| crystal | symmetry | method | result |
|---|---|---|---|
| monoclinic Mg2Ge2As3P | C2 | DFT-r2SCAN | r2SCAN Eg w/o SOC 1.46 eV |
| cubic CuTlFr2Br6 | Fm-3m | r²SCAN+rVV10 | D(EF) with spin-orbit interaction 0.28 per eV per atom |
| MgAu2ZnGa | P3m1 | DFT-r2SCAN | real relative permittivity (n² − k²) at 633 nm -3.1; imaginary dielectric function ε2(633 nm) 26 |
| tetragonal Rh5ScCa2B2 | P4/mbm | DFT-r2SCAN | abs. cross section per particle volume (small sphere in water, 400–700 nm) 20 μm²/μm³; abs. cross section per particle volume (small sphere in water, 700–1350 nm) 7.5 μm²/μm³ |